Calculated properties

crystal; symmetry; system; functional; remark; result
an O vacancy with added S near the interface of amorphous La2O3 on amorphous SiO2; -; 1.8 Å into the amorphous La2O3 from interface 1; HISS; "one site in one model; the defect moves or rebonds away from this site; a lower structure may be missing; the passivant doesn't stay bonded at the defect; includes a wider rearrangement of the stack; an unsure charge correction; its depth differs with its charge; not checked against measurements"; "passivation reaction energy (negative if exothermic) exchanging atoms with orthorhombic S8 (Fermi level at mid-gap of amorphous La2O3) -1.91 eV; passivation reaction energy (negative if exothermic) from H2S, releasing H2 (Fermi level at mid-gap of amorphous La2O3) -1.42 eV"
cubic Y2O3; Ia-3; Al(Y)-Al(Y) associate, charge -1, spin 1/2, on the Y site with 6 O at a mean 2.28 Å and the Y site with 6 O at a mean 2.28 Å, about C1 symmetry, nucleus: Y with 6 O at 2.27 to 2.35 Å, 3.8 Å from the atom with the most spin; DD-PBE0 on HSE06 geometries; -; net spin on the atom (in its Voronoi cell) 0.092 electrons
SH-treated C dangling bond (Si3 back-bonded) near the SiO2/4H-SiC interface on the polar faces; -; 1.0 Å deep in 4H-SiC, interface 2, C-face (000-1) 4H-SiC/SiO2; HSE06 hybrid DFT; "one site in one model; the site was built around H, so may be tight; a lower structure may be missing; its depth differs with its charge; not checked against measurements"; "passivation reaction energy (negative if exothermic) exchanging atoms with orthorhombic S8 and H2 molecules (Fermi level at mid-gap of 4H-SiC) 0.39 eV; passivation reaction energy (negative if exothermic) from H2S, releasing 1/2 H2 (Fermi level at mid-gap of 4H-SiC) 0.81 eV"
amorphous Al2O3 on an amorphous InGa3Zn2O8 substrate; -; "O atom (bonded to 4 Al at 1.89 to 2.13 Å; 2.6 Å from the defect's centre; 1.9 Å into the amorphous Al2O3 from the interface) at an O vacancy (charge 0; 1.9 Å into the amorphous Al2O3 from the interface) in a stack"; HSE06 ΔSCF; "atoms' shifts narrowly missed their lab check; one small model of the interface"; core-level O 1s binding-energy shift (relative to the same atom without the defect) 0.66 eV
α-cristobalite SiO2(101) with 4.9 single silanols per nm²; -; "band of the rock of CH3 bonded to Al (the higher in wavenumber of 2 such; 3 modes per cell) at the reacting site after the step O-SiMe3* + [AlMe2(OiPr)]2 → O-Al2Me3(OiPr)2* + SiMe4 (earlier: SiMe3(NMe2) binds at O-H and loses NMe2 as HNMe2), 1.6 nm² cell"; DFT (PBEsol); "not checked against measurements; the product may have lower forms; less sure, as it couples to atoms that were held"; infrared intensity (per cell, field normal to the surface) 96 km/mol
diamond cubic Si; Fd-3m; Se(Si)-F(i) associate, charge 0, spin 1/2, about Cs symmetry, nucleus: Si with 3 Si at 2.34 to 2.35 Å and 1 Se at 2.42 Å, with the most spin, mean of 2 alike; HSE06 hybrid DFT; "probably depends on the cell's size; sensitive to the k-mesh; the isotropic part lacks core polarization"; "isotropic ²⁹Si hyperfine coupling a -6.08 MHz; axial ²⁹Si hyperfine coupling b (A∥ = a + 2b) -6.47 MHz"
the gas-phase oxidative addition Ru(CH2CHCHCH2)(CO)2 + H2O → RuH(CH2CHCHCH2)(OH)(CO)2; -; -; ωB97X-D3(BJ); -; "activation entropy at 298 K and 1 bar (from separated reactants, singlet path) -152.6 J/(mol K); zero-point contribution to the activation enthalpy (from separated reactants, singlet path) -2.2 kJ/mol"
wurtzite AlN; P63mc; Ga on Al's site next to Hf on Al's site, charge 0, spin 1/2, about C1 symmetry, nucleus: Hf with 5 N at 2.02 to 2.94 Å, part of the defect and with the most spin; HSE06 hybrid DFT; -; "net spin on the atom (in its Voronoi cell) 0.324 electrons; net s spin on the atom (in its PAW sphere) 0.004 electrons; net p spin on the atom (in its PAW sphere) 0.015 electrons; net d spin on the atom (in its PAW sphere) 0.185 electrons"
wurtzite BeO doped with 41.7% Mg on the cation sites; -; σ = 0, Be28Mg20O48 SQS (one configuration), homogeneous P reversal, wurtzite → h-BN-like → inverted wurtzite; r²SCAN+rVV10; -; "volume per cation site (at the transition state) 17.71 Å³; c/a ratio (at the transition state) 1.434; calculated band gap (at the transition state) 4.92 eV"
F_i in a-In-Ga-Zn-O (In:Ga:Zn = 10:1:1); -; -1 charge state, F as fluoride coordinated to two In atoms at 2.04 and 2.08 Å; r2SCAN meta-GGA; a learned potential made the glass; "highest harmonic wavenumber of the defect's atoms, with the host held 525 cm-1; Bader charge of that F -0.78 e"
P63mc 4H-SiC with 1.56% substitution of Si by V (7.6×10²⁰ cm⁻³); -; periodic array of neutral dopants, site beside 4 C (quasi-cubic), at the undoped r2SCAN lattice, site symmetry m; r2SCAN meta-GGA; "not checked against measurements; another form is close in energy, and other methods may prefer it"; "mean linear lattice strain if the cell were freed 0.100 %; lattice strain along c if the cell were freed 0.053 %; lattice strain perpendicular to c if the cell were freed 0.123 %; linear lattice strain per dopant density 1.32 Å³; calculated change in the band gap from the dopants' lattice strain alone 0.004 eV"
a-As2Se3; -; one H2 molecule, at the limiting aperture of a single model cell, centered 2.31 Å from the closest atom of the undeformed glass, with a nearest contact of 2.45 Å from diffusant H to network Se; PBE0-D3(BJ) on r²SCAN+rVV10 geometries; "not checked against measurements; a learned potential made the glass; a lower path may be missing"; "barrier to permeation (highest point of the easiest path through the glass, relative to the free gas) 0.40 eV; barrier to diffusion (highest point of the easiest path through the glass, relative to the lowest site) 0.53 eV"
NbSi2; P6222; migration of the boron interstitial, highest saddle on the diffusion path lying in the (001) plane, nearest neighbours of B: 2 Si, 1 Nb, host Si displaced from lattice positions; r2SCAN meta-GGA; -; "vibrational energy ħω of B in the fixed host (lower of two modes across the path) 52 meV; vibrational energy ħω of B in the fixed host (higher of two modes across the path) 103 meV"
solid V(C10H21O)3O (C10H21O has SMILES CC(C)(C)C(C)([O-])C(C)(C)C); -; disordered molecular crystal modeled as ordered, space group C2/c, 4 formula units in the primitive cell; r²SCAN+rVV10//rev-vdW-DF2; the same calculation in rev-vdW-DF2 missed its lab check on differences between like compounds; "static sublimation energy (no vibrations) 165.2 kJ/mol; sublimation enthalpy at 298 K (estimated as the static energy minus 2RT) 160.2 kJ/mol"
splitting of CHCHO* into co-products HCO* and CH* on the (100) face of rhodium; -; -; RPBE//rev-vdW-DF2; not checked against measurements; reaction energy (each species adsorbed separately) -0.63 eV
bare monoclinic ZrO2(-111); -; N atom (bonded to N and O) of intact adsorbed N2O, coverage 0.75 per nm²; PBEsol ΔSCF on r²SCAN+rVV10 geometries; "its lab check passed, but had no case like this; less sure, as electrons probably drifted into a level that the hole pulls down"; core-level N 1s binding energy (from the vacuum level of the adsorbate-free surface, calibrated to one measured line) 410.66 eV
GaN (10-10) facet with one Ga–NH2 bond per top Ga and one N–H bond per top N; -; reaction N-H* + WF6 → N-WF5* + HF (first ligand exchange), in-plane supercell area of 0.99 nm²; r²SCAN+rVV10; "not checked against measurements; includes a rearrangement of the surface; other bonds change too"; adsorption energy before reaction (negative if bound) -1.61 eV
a shorted capacitor of wurtzite AlN (0001) between Pt(111) electrodes; -; 8 cation planes thick, fcc Pt strained to fit the film, abrupt single-domain model, with 2/3 N added for each outermost cation at its top interface, polarized away from the top interface; HSE06 band edges on the r²SCAN+rVV10 line-up; "this method missed its lab check; an electrode reconstructed"; "electron barrier (interface that the polarization points away from) 3.84 eV; electron barrier (interface that the polarization points toward) 3.59 eV; hole barrier (interface that the polarization points away from) 1.82 eV; hole barrier (interface that the polarization points toward) 2.07 eV"
AlMo3; Pm-3n; Y(Al) center; PBEsol on r²SCAN geometries; not checked against measurements; solution energy (against bulk Y and bulk Al) 3.65 eV
fully fluorine-covered diamond(111), a single F on each outermost C; -; etch step (*C)3CF + F(g) → (*C)2CF2 + *C• (F• breaking the C-C back bond), surface area of 0.88 nm² per cell; HSE06-D3(BJ)//r²SCAN+rVV10 with a ωB97M-V cluster correction; not checked against measurements; adsorption energy before reaction (negative if bound) -0.02 eV
α-Al2O3; R-3c; Hg(Al) center, charge 0, spin 1/2, about C1 symmetry, nucleus: O with 3 Al at 1.80 to 1.92 Å and 1 Hg at 2.09 Å, 2.83 Å from the atom with the most spin; PBEsol on HSE06 geometries; -; "isotropic ¹⁷O hyperfine coupling a -2.01 MHz; axial ¹⁷O hyperfine coupling b (A∥ = a + 2b) -6.96 MHz; quadrupole coupling eQVzz/h of ¹⁷O 2.40 MHz; net spin on the atom (in its Voronoi cell) 0.039 electrons"
an O vacancy near the interface of amorphous La2O3 on amorphous HfO2; -; 3.5 Å into the amorphous La2O3 from interface 1, at a site bonded to 4 La; HSE06 hybrid DFT; "one site in one model; a metastable level; the glass itself may hold the carrier; includes a wider rearrangement of the stack; not converged with the cell's size; this method missed its lab check; includes rebonding"; "vertical level above valence band of amorphous La2O3 (charge -1 to 0) 3.94 eV; relaxation energy after the vertical transition (charge -1 to 0) 0.64 eV; mass-weighted displacement ΔQ between the charge states (0/-1) 4.2 amu^½ Å"
product complex of the gas-phase ligand exchange MnCp2 + AlCl3 → MnCpCl + AlCpCl2; -; sextet; ωB97X-V; -; "Mn-C distance (bond that the reaction breaks) 5.01 Å; Mn-C Mayer bond order (bond that the reaction breaks) 0.00; Al-Cl distance (bond that the reaction breaks) 2.26 Å; Al-Cl Mayer bond order (bond that the reaction breaks) 0.76; Mn-Cl distance (bond that the reaction forms) 2.57 Å; Mn-Cl Mayer bond order (bond that the reaction forms) 0.37"
Cd-substituted GaAlAs2 (P-4m2, 12.5% of the Al sublattice, dopant concentration 1.4×10²¹ cm⁻³); -; neutral dopants arranged periodically in an ordered alloy, fixed undoped r2SCAN cell, without spin-orbit interaction; TASK on r²SCAN geometries; not checked against measurements; "shift of the valence band edge on doping (aligned at the host's cores) 0.216 eV; spectral weight kept by the valence band edge 86 %; share of the valence band edge on Cd 5.4 %; shift of the conduction band edge on doping (aligned at the host's cores) 0.082 eV; spectral weight kept by the conduction band edge 97 %; share of the conduction band edge on Cd 0.5 %"
wurtzite CdS (P63mc) with Ga on 1.39% of the Cd sites (2.8×10²⁰ cm⁻³); -; periodic array of neutral dopants, at the undoped r2SCAN+rVV10 lattice, no spin-orbit coupling; r2SCAN meta-GGA; not checked against measurements; "shift of the valence band edge on doping (aligned at the host's cores) -0.025 eV; spectral weight kept by the valence band edge 98 %; share of the valence band edge on Ga 0.0 %; shift of the conduction band edge on doping (aligned at the host's cores) -0.057 eV; spectral weight kept by the conduction band edge 98 %; share of the conduction band edge on Ga 1.9 %"
a bilayer of α-In2Se3-type Al2Te3 (fourfold side up) on α-In2Se3-type Al2Te3 (fourfold side down) sliding from AbBcA BcAaB to AbBcA CaBbC stacking; -; sites lettered from the bottom, anions in capitals; rev-vdW-DF2; "not checked against measurements; sensitive to the choice of valence shells"; "interlayer binding energy (in AbBcA BcAaB stacking) 18.09 meV/Å²; peak interlayer shear stress (out of AbBcA BcAaB stacking) 392 MPa"
IrCp adsorbed on Ir(100); -; -; RPBE//rev-vdW-DF2; the same calculation in rev-vdW-DF2 missed its lab check; formation energy (against Ir(s), CH4(g) and H2(g)) 5.06 eV
indium gallium oxide (amorphous, 1 In per 5 Ga); -; "H atom (of a hydroxyl; nearest O at 0.984 and 1.70 Å; its O has Ga at 1.98 Å (which has 5 O), In at 2.11 Å (4 O)) at interstitial H (charge -1; as a hydroxyl; nearest metals Ga at 2.4 Å, In at 2.6 Å, Ga at 2.6 Å, Ga at 2.9 Å and In at 3.2 Å)"; HSE06 on r²SCAN geometries; "such values missed their lab check, which had only other elements; a learned potential made the glass; metals trap two of the electrons, and in HSE06 such forms are almost never as stable as charge +1; includes a lasting rearrangement of the glass"; "quadrupole coupling C_Q of ²H 0.230 MHz; field-gradient asymmetry η 0.08"
solution-phase exchange [MoO2(C3H2O4)(OH)(H2O)]⁻ + C3H4O4 ⇄ [MoO2(C3H2O4)(C3H3O4)(H2O)]⁻ + H2O (solvent: water); -; ligand, in any protonation state: malonate; ωB97M-V/SMD//B3LYP-D4 with 12 explicit outer waters; not checked against measurements, and ωB97M-V/SMD's mean absolute error on binding constants is 2.5 log units; "log10 of the equilibrium constant at 25 °C -2.8; standard Gibbs energy of reaction at 25 °C 15.7 kJ/mol"
a-Si3N4 with 4.3 NH2 sites/nm² and 4.3 NH sites/nm²; -; "band of the antisymmetric N-H stretch of NH2 bonded to Si (the lower in wavenumber of 2 such; one mode per cell) at the reacting site before the step N-H* + HfCl4 → N-HfCl3* + HCl, in-plane cell area of 1.2 nm²"; DFT (PBEsol); "not checked against measurements; one small patch, and a learned potential made the glass; rough, from few k-points"; infrared intensity (per cell, summed over both in-plane directions) 12 km/mol
a-In–Ga–Zn–O with cation ratio In:Ga:Zn = 1:3:2; -; "Zn atom (bonded to 5 O; 3.85 Å from the defect) at an O vacancy holding one H (charge -1; as H on metal; the missing O was bonded to 2 Ga and 2 Zn; nearest metals Ga at 1.8 Å, Zn at 2.2 Å, Ga at 2.4 Å, Zn at 3.3 Å and Ga at 3.6 Å)"; r2SCAN meta-GGA; "not checked against measurements; a learned potential made the glass; metals trap two of the electrons, and in HSE06 such forms are almost never as stable as charge +1; without the cell's charged background, about 0.2 eV higher per unit of positive charge; with the core hole its sign may differ"; "initial-state Zn 1s binding-energy shift (relative to its element's mean in the defect-free film) -0.16 eV; initial-state Zn 1s binding-energy shift (relative to the same atom without the defect) -0.13 eV"
a-Sc2O3; -; one Kr atom, min.-energy site, 1 cell, d(center–nearest atom) = 1.01 Å in pristine glass, min. contact d(Kr···Sc) = 2.71 Å; PBE0-D3(BJ) on r²SCAN+rVV10 geometries; "not checked against measurements; a learned potential made the glass; bonds of the glass change"; solution energy (from the free gas, negative if bound) 2.96 eV